polar orthorhombic Hf$_{0.5}$Zr$_{0.5}$O$_{2}$ (space group Pca2_1) with 3.12% of the cations replaced by Sr and 3.12% by W, zero stress, single Hf$_{15}$Zr$_{15}$SrWO$_{64}$ SQS, single domain, axis 1 ∥ long axis, axis 3 ∥ P (fluorite reference) | r2SCAN+rVV10 (remark: not checked against measurements) | piezoelectric constant d33 -2.7 pm/V | piezoelectric constant d31 -4.7 pm/V | piezoelectric constant d32 -2.1 pm/V | piezoelectric constant d15 -3.5 pm/V | piezoelectric constant d24 7.9 pm/V | piezoelectric constant d33,f of a clamped film (along c) -4.65 pm/V